- hydroxylated monoclinic HfO2(-111), with 2.3 terminal OH and 2.3 bridging OH per nm², Hf atom (in C4H13HfN2O; bonded to O and 2 N, and to 2 O of the surface) of the adsorbed product of the step O-Hf(NMe2)3* + H2O → O-Hf(NMe2)2(OH)* + HNMe2 (earlier: Hf(NMe2)4 binds at O-H and loses NMe2 as HNMe2), coverage 0.76 per nm²: r²SCAN ΔSCF on r²SCAN+rVV10 geometries (remark: its lab check passed, but had no case like this; its calibration, in a metal, may not carry over; the product may have lower forms; less sure for a transition metal in a compound) binding energy E_b of the hafnium 4f7/2 level with respect to the vacuum level of the surface without adsorbates (calibrated to one measured line) 20.94 eV